Computed values

crystal, symmetry, theory, largest spin moment on one atom [μB]
Y2MnSe4, Fd-3m, r²SCAN, 4.389